Q: What does DFT-HSE06 give for the (110) surface of MgHf3N [Cmcm] (12.5 Å film)?
A: The theoretical band gap is 0.0 eV.